rev-vdW-DF2 predicts that a neutral Te vacancy (site 3 of 3) in Mo2STe3 (space group P3m1) (24-atom cell) has a mean outward relaxation of the nearest neighbours around the defect of -0.104 angstrom and a displacement d<sub>max</sub> of the most displaced host atom of 0.134 angstrom.
r2SCAN+D3(BJ) gives a Te<sub>Se</sub><sup>×</sup> center (site 1 of 3) in ordered NbSe<sub>1.5</sub>Te<sub>0.5</sub> (space group P-6m2) (relative to the pure elements, supercell of 36 atoms) a defect formation energy of 0.71 eV.
PET-OMat-S (machine-learned potential) gives Cs<sub>3</sub>KNiO<sub>4</sub> (space group Cm) a cell volume per atom of 24.6 A^3/atom.
DD-r2SCANH gives KTlCl<sub>2</sub> (space group R-3m) a calculated width of the largest electronic gap close to E<sub>F</sub> of 6.202 eV and a calculated E<sub>LUMO</sub> − E<sub>HOMO</sub> of 6.202 eV.